compound & symmetry & method & result \\
\hline
NaTlTe$_2$ & P$\bar{6}$m2 & r²SCAN+rVV10 & reflectance dip wavelength 510 nm; dip reflectivity R$_{dip}$ 18 % \\
VWFe$_2$ & P4/mmm & r2SCAN & reflectance (λ = 450 nm) 50 %; reflectance (λ = 550 nm) 49 %; reflectance (λ = 633 nm) 58 %; reflectance (λ = 650 nm) 60 % \\
Mn$_2$FeNiN & P4/mmm & r2SCAN & number of electrons in occupied 2p states per N atom 4.4; occupied N 2p band center relative to the Fermi level -6.49 eV \\
La$_5$YP$_6$ & C2/m & r²SCAN+rVV10 & elastic stiffness C44 63.2 GPa; elastic stiffness C55 62.9 GPa; elastic stiffness C66 50.2 GPa; elastic stiffness C15 -17.9 GPa; elastic stiffness C25 17.8 GPa; elastic stiffness C35 0.0 GPa \\
Mg$_4$IrCu & I422 & r2SCAN & ε$_2$ at 0.5 eV excluding the intraband (Drude) term 85; ε$_2$ at 0.75 eV excluding the intraband (Drude) term 68; ε$_2$ at 1 eV excluding the intraband (Drude) term 70; ε$_2$ at 1.25 eV excluding the intraband (Drude) term 36; ε$_2$ at 1.5 eV excluding the intraband (Drude) term 23; ε$_2$ at 2 eV excluding the intraband (Drude) term 15 \\
MnZrTe$_4$ & P2/m & r²SCAN+rVV10 & density of states at the Fermi level with spin-orbit coupling 0.43 per eV per atom \\
AuSe2Br6 & P-1 & r²SCAN+rVV10 & E$_f$ -0.12 eV/atom \\
CaPd$_2$Sn$_2$ & P4/nmm & r2SCAN & avg. Bader vol. (Ca) 15.2 Å³; avg. Bader vol. (Pd) 24.1 Å³; avg. Bader vol. (Sn) 24.0 Å³ \\
MgPt$_2$Ge & Cmcm & r2SCAN & number of electrons in occupied 5d states per Pt atom 9.2; occupied Pt 5d band center relative to the Fermi level -3.64 eV; number of electrons in occupied 4s states per Ge atom 1.5; occupied Ge 4s band center relative to the Fermi level -9.46 eV; number of electrons in occupied 4p states per Ge atom 3.0; occupied Ge 4p band center relative to the Fermi level -4.76 eV \\
Na$_4$FeCl$_6$F & F$\bar{4}$3m & r²SCAN+U+rVV10 & energy separation to the next valence band of the same spin 0.00 eV \\
K2UTe3 & C2/m & r²SCAN+rVV10 & elastic stiffness C46 8.1 GPa \\
Rb2AcF6 & Immm & r2SCAN & ⟨q$_{Bader}$⟩(Rb) 0.92 e; ⟨q$_{Bader}$⟩(Ac) 2.52 e; ⟨q$_{Bader}$⟩(F) -0.73 e \\
Y$_2$GeCl$_8$ & C2/m & r²SCAN+rVV10 & m$_e$* 1.20 m0 \\
ZrNbNiP & P2$_1$/m & r2SCAN & reflectance (λ = 450 nm) 50 %; reflectance (λ = 550 nm) 46 %; reflectance (λ = 633 nm) 47 %; reflectance (λ = 650 nm) 48 % \\
In$_3$Te & Imm2 & r²SCAN+rVV10 & In 5s PDOS at E$_F$ (states/eV/In atom) 0.11; In 5p PDOS at E$_F$ (states/eV/In atom) 0.22; Te 5s PDOS at E$_F$ (states/eV/Te atom) 0.019; Te 5p PDOS at E$_F$ (states/eV/Te atom) 0.22 \\
LuMnPO & Pmc21 & r2SCAN & d$_{NN}$(Mn–O) 2.08 Å; d$_{NN}$(Lu–O) 2.16 Å; d$_{NN}$(Mn–P) 2.45 Å \\
Ni$_2$CuIn & I4/mmm & r2SCAN & bulk modulus B 162 GPa \\
SrPdAl6 & P4/mmm & r2SCAN & ⟨q$_{Bader}$⟩(Sr) 1.30 e; ⟨q$_{Bader}$⟩(Pd) -3.34 e; ⟨q$_{Bader}$⟩(Al) 0.34 e \\
Ca2NiCu4Ga3 & P-4m2 & r2SCAN & ε$_2$ at 3 eV excluding the intraband (Drude) term 4.8; ε$_2$ at 5 eV excluding the intraband (Drude) term 5.7 \\
LiCmCl4 & I41/a & r2SCAN & computed direct band gap 4.01 eV \\
Fe3Cr2P6TeO24 & R3 & r²SCAN+U & d$_{NN}$(P–O) 1.49 Å; d$_{NN}$(Fe–O) 1.91 Å; d$_{NN}$(Cr–O) 1.97 Å; d$_{NN}$(Te–O) 2.12 Å \\
C8H12CdN10O2 & Cc & r²SCAN+rVV10 & E$_f$ -0.17 eV/atom \\
Mg3PtIn & Pmmn & r2SCAN & plasma frequency ω$_p$ 6.32 eV; root mean square (RMS) electron velocity on the Fermi surface 9.73 ×10⁵ m/s; ρ$_{0λ}$ product 12.5 ×10⁻¹⁶ Ω m²; smallest principal plasma frequency 5.91 eV; maximum plasma energy ħω_p 6.55 eV; ρ$_{0λ}$ along the best axis 11.7 ×10⁻¹⁶ Ω m² \\
ZnGa$_4$Sn & P6/mmm & r2SCAN & electric field gradient (EFG) V$_{zz}$ at zinc nuclei 1.59 ×10²¹ V/m²; EFG asymmetry (Zn) 0.00; Zn quadrupolar coupling constant C$_Q$ (absolute value) 4.69 MHz; highest NQR transition frequency for Zn 1.41 MHz; electric field gradient (EFG) V$_{zz}$ at gallium nuclei 5.47 ×10²¹ V/m²; EFG asymmetry (Ga) 0.00 \\
Cs$_5$AtCl$_4$ & I4/m & r²SCAN+rVV10 & ⟨q$_{Bader}$⟩(Cs) 0.84 e; ⟨q$_{Bader}$⟩(At) -0.76 e; ⟨q$_{Bader}$⟩(Cl) -0.86 e \\
BaIrSi & Cmce & r2SCAN & Ba 5d PDOS at E$_F$ (states/eV/Ba atom) 0.33; Ir 5d PDOS at E$_F$ (states/eV/Ir atom) 0.25; Si 3p PDOS at E$_F$ (states/eV/Si atom) 0.32 \\
Ni3ZnSi5 & C2/c & r2SCAN & avg. Bader vol. (Ni) 13.3 Å³; avg. Bader vol. (Zn) 11.7 Å³; avg. Bader vol. (Si) 13.2 Å³ \\
Ba3UZr2O9 & P-3m1 & r²SCAN+U & magnetization M 0.13 μ_B/atom \\
NaAgSnI$_4$ & Imma & r²SCAN+rVV10 & electric field gradient (EFG) V$_{zz}$ at tin nuclei -3.08 ×10²¹ V/m²; EFG asymmetry (Sn) 0.35 \\
Sr3BiN & P63/mmc & r²SCAN+rVV10 & bulk modulus B 34 GPa \\
Rb$_2$KCdBr$_5$ & I4/mcm & r²SCAN+rVV10 & number of electrons in occupied 4p states per Rb atom 6.0; normalized first moment of the occupied Rb 4p projected density of states about the VBM -9.53 eV; number of electrons in occupied 3p states per K atom 6.0; normalized first moment of the occupied K 3p projected density of states about the VBM -12.75 eV; number of electrons in occupied 4d states per Cd atom 10; normalized first moment of the occupied Cd 4d projected density of states about the VBM -7.62 eV \\
MgHg3Se4 & I-42m & r²SCAN+rVV10 & in-plane (ab) electron effective mass 0.048 m0; electron m* (∥ c) 0.053 m0 \\